First-principles data

PBEsol gives Zr-site Y in ZrTiIr in No. 12 (1 in 12) (remark: doubtful: it relaxed to a cell whose proportions differ from the given one's by over 8%) a DOS within ~0.4 eV of EF of 0.805 states/eV per atom.